1. quartz (silicon dioxide) (P3<sub>2</sub>21), substitutional technetium on the silicon site, charge 0, spin 1/2, about C2 symmetry, nucleus: Tc with 4 O at 1.85 to 1.86 Å, part of the defect and with the most spin: HSE06 (remark: transition-metal guests' couplings missed their lab check; the ground state is unsure; the orbital term is left out, and may be large) principal ⁹⁹Tc hyperfine value (smallest in size) -287 MHz, principal ⁹⁹Tc hyperfine value (middle in size) -380 MHz, principal ⁹⁹Tc hyperfine value (largest in size) -733 MHz, core-polarization part of the isotropic ⁹⁹Tc hyperfine coupling -79.9 MHz